Simulation summary

Formula	Symmetry	Case	Method	Remark	Result	experiment
alpha-MoTe2	-	B(Mo)	r²SCAN+rVV10 with HSE06 band edges	a charge may not be stable; this method missed its lab check	(+/0) thermodynamic transition level above the valence band edge 0.10 eV; (+/0) thermodynamic transition level below the conduction band edge 1.09 eV	-
stibnite (S3Sb2)	-	Ag(Sb), Wyckoff position 4c, coordinated by 6 S at an average distance of 2.84 Å	r²SCAN+rVV10 with HSE06 band edges	a lower state may be missing; less sure for a partly filled d or f shell	(2+/0) thermodynamic transition level above the valence band edge 0.34 eV; (2+/0) thermodynamic transition level below the conduction band edge 1.48 eV	-
an adatom of Zn on free-standing monolayer 2H-MoS2	-	-	r²SCAN+rVV10	such values missed their lab check	(+/0) thermodynamic transition level above the valence band edge 0.35 eV; (+/0) thermodynamic transition level below the conduction band edge 1.42 eV; ε(+1/0) − E_vac -5.81 eV	-
wurtzite AlN	-	K(Al), overall spin moment 0 μB when the defect charge is 0, 1 μB when it is -1	r2SCAN	the spin is unsure; may be a broken-symmetry spin state; this method missed its lab check	(0/-) thermodynamic transition level above the valence band edge 1.16 eV; (0/-) thermodynamic transition level below the conduction band edge 3.75 eV	-
2H-MoSe2	P63/mmc	Gd on Mo's site	HSE06	the carriers may be the host's own; not checked against measurements; 4f levels left out	(0/-) thermodynamic transition level above the valence band edge 0.29 eV; (0/-) thermodynamic transition level below the conduction band edge 1.13 eV; (-/2-) thermodynamic transition level above the valence band edge 0.75 eV; (-/2-) thermodynamic transition level below the conduction band edge 0.66 eV	-
zircon-type O4SiZr	-	Va(O)–Al(Si) pair, global-minimum configuration found for each charge state	DD-r²SCAN	not checked against measurements	(+/0) thermodynamic transition level above the valence band edge 4.54 eV; dε(+1/0)/dP, referenced to the VBM -10 meV/GPa; d[E_C − ε(+1/0)]/dP 37 meV/GPa	-
Al3N4Y	Cm	B(i), ordered alloy	HSE06	a lower state may be missing; a charge may not be stable; the host's gap may be too narrow; this method missed its lab check	(2+/+) thermodynamic transition level above the valence band edge 2.62 eV; (2+/+) thermodynamic transition level below the conduction band edge 1.11 eV	-
beta-CSi	-	B(C), overall spin moment 1 μB when the defect charge is 0, 0 μB when it is -1	DD-r²SCAN	-	(0/-) thermodynamic transition level above the valence band edge 0.82 eV; (0/-) thermodynamic transition level below the conduction band edge 1.78 eV	CSi (3C, F-43m): defect level above the valence band 735 meV (for B, deep acceptor, C site, photoluminescence), defect level above the valence band 350 meV, or 0.35 eV (for B, shallow acceptor)
monoclinic HfO2	P21/c	Al(Hf)–Al(Hf) pair, overall spin moment 1 μB when the defect charge is -1, 0 μB when it is -2, metastable arrangement when it is -1	r2SCAN	one charge is never the lowest (negative U); this method missed its lab check	(-/2-) thermodynamic transition level above the valence band edge 0.52 eV; (-/2-) thermodynamic transition level below the conduction band edge 4.07 eV	-
alpha-Al2O3	-	N(O), overall spin moment 1 μB when the defect charge is +2, 0 μB when it is +1	HSE06	the spin is unsure	(2+/+) thermodynamic transition level above the valence band edge 1.12 eV; (2+/+) thermodynamic transition level below the conduction band edge 6.99 eV	-
cubic O3Y2	Ia-3	Sn(Y), 6-fold O-coordinated Y site, mean distance 2.28 Å, total magnetic moment 1 μB for q = 0 and 0 μB for q = -1	r2SCAN	one charge is never the lowest (negative U); this method missed its lab check	(0/-) thermodynamic transition level above the valence band edge 2.87 eV; (0/-) thermodynamic transition level below the conduction band edge 1.80 eV	-